DFT results

Q: What does DFT-PBE give for gallium aluminum nitride (GaAl₂N₃) in Cm, No. 8 (Cm ordered phase, 39% dissimilar pairs)?
A: The lattice parameter a is 11.57 Å, the cell parameter along the b axis is 3.158 Å, the lattice parameter c is 7.477 Å, the ρ is 4.168 g/cc, the average nearest-neighbor distance is 1.911 Å and the conventional unit cell angle β is 104.8 °.

Task: estimate the DFT (LDA) result for marcasite-type OsP2 in Pnnm (+2% uniaxial strain along [100], other dimensions held).
Answer: E_strained − E_unstrained 7.752 meV atom⁻¹ and uniaxial stress (tension positive) 8.535 GPa

Task: estimate the MACE-MPA-0 (machine-learned potential) result for iron cobalt boride (FeCoB₂) in P2₁/m, No. 11 (remark: without LO-TO splitting).
Answer: highest-frequency Γ mode without LO–TO splitting 702 cm-1

Task: estimate the DFT (LDA) result for a free-standing 2D crystal of V₂S₃Se (remark: doubtful).
Answer: heat of formation -0.93 eV atom⁻¹

Task: estimate the DFT-PBE result for In3Ga2AlN6 in Cm.
Answer: directionally averaged hole effective mass (harmonic mean) 0.226 m₀

Task: estimate the MACE-MPA-0 (machine-learned potential) result for HfTi3Si4 in Pm (-1% biaxial strain in the (001) plane).
Answer: atomic volume 15.2 Å^3/atom

Q: What does DFT-PBEsol give for tantalum chromium carbide (Ta₂CrC₃) in Immm, No. 71 (under biaxial strain of +1% in the (001) plane)?
A: The atomic volume is 10.5 Å^3/atom.

Q: What does DFT-PBEsol give for niobium molybdenum arsenide (NbMo₃As₄) in Pm, No. 6 (under biaxial strain of -0.5% in the (001) plane)?
A: The lattice parameter a is 5.957 Å, the cell parameter along the b axis is 3.361 Å, the lattice parameter c is 6.463 Å, the ρ is 8.733 g/cc, the average nearest-neighbor distance is 2.526 Å and the shortest As nearest-neighbour distance is 2.497 Å.

Q: What does PBE+D2 give for Al₃SbAs₂ in P3m1, No. 156?
A: The conduction-band effective mass is 0.33 m₀.

Task: estimate the DFT-PBEsol result for Au₇Cu intermetallic in C2/m, No. 12 (+3% biaxial (100) strain at constant perpendicular cell length).
Answer: average in-plane stress (σ_xx + σ_yy)/2 (tensile > 0) 8.863 GPa

Task: estimate the DFT-PBEsol result for W₇Ru intermetallic in P-4m2, No. 115.
Answer: ρ 18.39 g/cc, average nearest-neighbor distance 2.569 Å, lattice parameter a 4.994 Å, lattice parameter c 5.025 Å and mean distance between the ruthenium site and the 14 closest atoms 2.911 Å

Q: What does PW91 give for L12 Pd₃Fe (+2.4% biaxial (001) strain at constant perpendicular cell length)?
A: The average DOS within approximately ±0.2 eV of the Fermi level is 0.729 states/eV per atom, the average v_F is 3.303 10⁵ m/s, the spin polarisation near the Fermi level is -43.76 % and the largest single-site spin moment (m_max) is 3.408 μ_B.
In the lab, unstrained Pd3Fe (AuCu3 type, Pm-3m) shows an ordered moment of 2.73 μB (for Fe, literature value, atomic order possibly incomplete).

Task: estimate the DFT-PBEsol result for lithium niobium selenide (LiNbSe₃) in R-3c, No. 167 (at a pressure of 16 GPa) (remark: doubtful).
Answer: average DOS within approximately ±0.2 eV of the Fermi level 0.160 states/eV per atom

Task: estimate the AM05 result for gold sesquioxide in Fdd2, No. 43 (+2.4% strain along the [001] axis, no transverse cell relaxation).
Answer: directionally averaged hole effective mass (harmonic mean) 2.305 m₀, E_strained − E_unstrained 2.015 meV atom⁻¹ and uniaxial stress (tension positive) 1.946 GPa

Task: estimate the PBE0 result for wurtzite zinc monosulfide.
Answer: computed E_g 4.04 eV
When ZnS (P63mc) is measured, the band gap is 3.91 eV (2H, 2 K, gap at Gamma).

Q: What does r²SCAN+D3(BJ) give for potassium copper arsenide (K₂CuAs) in Cmcm, No. 63 (at a pressure of 1.5 GPa)?
A: The conduction-band effective mass is 0.40 m₀.

Task: estimate the GFN1-xTB (tight binding) result for Ga₃P₂As in P3m1, No. 156.
Answer: atomic volume 23.0 Å^3/atom

Task: estimate the CHGNet 0.3.0 (machine-learned potential) result for lanthanum zinc titanate in R-3, No. 148 (-3% biaxial (0001) strain at constant perpendicular cell length).
Answer: E_strained − E_unstrained 26.43 meV atom⁻¹ and average in-plane stress (σ_xx + σ_yy)/2 (tensile > 0) -12.17 GPa

Task: estimate the DFT-PBE result for a sheet of GeBiSbTe4.
Answer: lattice parameter a 4.324 Å, average nearest-neighbor distance 3.025 Å and separation of the outermost nuclei along the surface normal 10.96 Å

Q: What does DFT-PBE give for beta-trisilicon tetranitride in P6₃/m, No. 176 (+1.2% uniaxial deformation along [1-100])?
A: The lattice parameter a is 7.724 Å, the lattice parameter c is 2.923 Å, the ρ is 3.111 g/cc, the average nearest-neighbor distance is 1.748 Å, the shortest N nearest-neighbour distance is 1.746 Å and the maximum distance from N to its first-shell neighbors is 1.757 Å.
In experiments on unstrained Si3N4 (β, P63/m), a = 7.586, c = 2.902 Å and the density is 3.1 g/cm³ (ceramic, hot-pressed).

Task: estimate the DFT-PBE result for yttrium lanthanum cobalt silicide (YLaCo₂Si₂) in P4mm, No. 99.
Answer: average DOS within approximately ±0.2 eV of the Fermi level 0.771 states/eV per atom

Q: What does DFT-r2SCAN give for fcc elemental tin (+2.4% strain along the [111] axis, no transverse cell relaxation)?
A: The average DOS within approximately ±0.2 eV of the Fermi level is 0.507 states/eV per atom and the average v_F is 15.72 10⁵ m/s.

Q: What does DFT (LDA) give for Sn₂SeTe₃ in P3m1, No. 156 (fixed Mo₂SeTe₃ cell)?
A: The average DOS within approximately ±0.2 eV of the Fermi level is 0.620 states/eV per atom.

Task: estimate the PET-OMat-S (machine-learned potential) result for InGaAl2Se6 in R3 (-1.2% biaxial strain in the (0001) plane).
Answer: atomic volume 22.4 Å^3/atom

Task: estimate the PET-MAD-S 1.6 (machine-learned potential) result for indium gallium aluminum nitride (InGa₃Al₂N₆) in P3m1, No. 156 (under biaxial strain of -1.2% in the (0001) plane).
Answer: E_strained − E_unstrained 4.257 meV atom⁻¹ and average in-plane stress (σ_xx + σ_yy)/2 (tensile > 0) -4.918 GPa

Task: estimate the DFT (LDA) result for antiperovskite MgCo₃C.
Answer: magnetization M 0.14 μB per atom

Task: estimate the PET-OMAD-S (machine-learned potential) result for Ga₂B₂N₃P in Amm2, No. 38 (remark: without LO-TO splitting).
Answer: highest-frequency Γ mode without LO–TO splitting 911 cm-1

Task: estimate the DFT-PBE result for gallium scandium hydride (GaSc₂H₉) in P-3m1, No. 164.
Answer: computed E_g 1.96 eV

Task: estimate the DFT-PBE result for CaAgScN2 in R3m.
Answer: average DOS within approximately ±0.2 eV of the Fermi level 0.536 states/eV per atom

Task: estimate the SevenNet-0 (machine-learned potential) result for InAlO3 in P63/mmc.
Answer: atomic volume 11.3 Å^3/atom

Q: What does DFT-PBE give for lead(II) titanate in I4/mcm, No. 140?
A: The lattice parameter a is 5.606 Å, the lattice parameter c is 7.953 Å, the ρ is 8.054 g/cc, the average nearest-neighbor distance is 2.132 Å, the shortest O nearest-neighbour distance is 1.987 Å and the maximum distance from O to its first-shell neighbors is 1.988 Å.
In the lab, PbTiO3 (P4mm) shows a density of 7.9 g/cm³ (single crystal).

Q: What does DFT-r2SCAN give for Sn₃SiGe₄ in P-43m, No. 215 (remark: doubtful: the gap is so narrow that the bands may be crossed or inverted)?
A: The computed E_g is 0.12 eV.